Formula & Symmetry & Case & Functional & Remark & Result & experimental value \\
\hline
MgZnO2 & P4/mmm & (110) surface, 8.6 Å film & PBEsol & - & calculated band gap 1.2 eV & Mg0.5Zn0.5O (alloy): band gap = 4.5 eV (film, metastable solid solution) \\
monoclinic BiSb$_3$Se$_2$Te$_4$ & Pm & - & PET-OMat-S+D3(BJ) (machine-learned potential) & - & lowest q = 0 optical phonon frequency ν$_{opt}$ (minus sign if imaginary) 35.75 cm^-1 & - \\
monoclinic W$_2$Mo$_3$S$_3$Se$_7$ & Cm & neutral point defect V$_{W}$ (next to 2 S and 4 Se), 30-site supercell & optB88-vdW & - & calculated gap between the highest occupied and lowest unoccupied levels 0.080 eV & - \\
rhombohedral AgCrSSe & R3m & point defect Sb$_{Se}$, 1 of 7 replaced & PBE & - & average distance from the dopant site to its 6 nearest neighbors 2.799 Å; per-atom volume change ΔV/V$_0$ 1.845 % & - \\
stannite copper zinc germanium sulfide & - & neutral point defect V$_{Ge}$, 32-site supercell & r2SCAN & - & calculated largest energy gap near the Fermi level 0.720 eV; calculated gap between the highest occupied and lowest unoccupied levels 0.000 eV & undoped Cu2ZnGeS4 (stannite, I-42m): band gap = 2.25 eV (300 K, direct) \\
orthorhombic PtNiGeSi & Pmn2$_1$ & (100) slab, slab thickness = 7.1 Å & PBE & - & vacuum work function 4.7 eV & - \\
Ge3Si2C & Imm2 & - & PET-MAD-S 1.6 (machine-learned potential) & - & θ$_D$ from elastic constants 470.7 K & - \\
alpha-molybdenum trioxide & - & sheet, 1 ML & PBE0@PBE & - & VBM depth below vacuum 10.0 eV & MoO3 (Pnma): ionisation energy = 9.5 eV \\
Sb₂SeSTe & P2/m & 2D slab, 3 layers & PBE+D3(BJ) & - & energy of cleavage 0.4 J m-2 & - \\
trigonal CdHgSeTe & P3m1 & - & LDA & - & lowest q = 0 optical phonon frequency ν$_{opt}$ (minus sign if imaginary) 24.21 cm^-1 & - \\
tetragonal Zr$_2$Co$_2$BiSb & P$\bar{4}$m2 & - & PBEsol & - & m$_e$* 1.62 m0 & - \\
hexagonal VMoN$_2$ & P6$_3$/mmc & neutral point defect v$_{Mo}$, 32 atoms per supercell, pure elements as reference & PET-OMat-S (machine-learned potential) & - & energy of formation 1.7 eV & - \\
monoclinic ordered Sc$_{0.5}$Al$_{0.5}$N & C2/m & - & r2SCAN & - & a-axis length 15.76 Å; unit-cell parameter b 3.032 Å; lattice parameter c 5.287 Å & - \\
cubic ordered CdSe$_{0.75}$S$_{0.25}$ & P$\bar{4}$3m & neutral point defect V$_{S}$, 32 atoms per supercell, pure elements as reference & RPBE & doubtful: it includes the strain energy of another functional's geometry & energy of formation 2.9 eV & - \\
germanium phosphide & - & sheet & HSE06+D3(BJ) & - & VBM depth below vacuum 6.0 eV & - \\
CsCl-type AlFe & - & - & PBEsol & - & a-axis length 2.855 Å; crystal density 5.907 g/cc; mean nearest-neighbour (NN) spacing 2.473 Å; minimum atomic pair distance r$_{min}$ 2.473 Å & a = 2.91 Å (B2), density = 5.56 g/cm³ \\
rhombohedral MgMnTi$_2$O$_6$ & R3 & - & PBE & - & a-axis length 5.127 Å; lattice parameter c 14.13 Å & - \\
tetragonal TaWMo & I4mm & (110) slab, slab thickness = 4.5 Å & PBE & doubtful: it includes the strain energy of another functional's geometry & surface energy 3.1 J m-2 & - \\
Ti3Al3Si2C4 & P3m1 & neutral Al vacancy (site 2 of 3), 48-atom cell, from the pure elements & PBE & doubtful: it includes the strain energy of another functional's geometry & energy of formation 3.8 eV & - \\
hexagonal TaPbS$_2$ & P6$_3$/mmc & - & r2SCAN+SOC & doubtful & DOS within ~0.2 eV of E$_F$ 0.406 states/eV per atom & - \\
zinc-blende cadmium oxide & - & (110) slab, slab thickness = 9.0 Å & PBE & doubtful: it includes the strain energy of another functional's geometry & surface energy 0.7 J m-2 & CdO (Fm-3m): mean surface energy = 0.5 J/m² (rough surface enthalpy from heat of dissolution of powder, heat of solution calorimetry) \\
β-tin nitride & P6$_3$/m & - & SevenNet-0 (machine-learned potential) & - & shear modulus (VRH average) 28.41 GPa; Young's modulus (Voigt–Reuss–Hill average) 78.04 GPa; C$_{11}$ 142.6 GPa; C$_{12}$ 91.24 GPa; C$_{13}$ 63.33 GPa; C$_{33}$ 206.2 GPa & Sn3N4 (γ, spinel, Fd-3m): shear modulus = 64 GPa (nanoindentation) \\
HgCd2SeTe2 & I-4m2 & (100) surface, 4.6 Å film & MACE-MPA-0 (machine-learned potential) & - & surface energy 0.1 J m-2 & - \\
2H-tungsten ditelluride & - & sheet, 1 ML & PET-OMAD-S (machine-learned potential) & doubtful: it includes the strain energy of another functional's geometry & E$_f$ 0.0 eV atom⁻¹ & - \\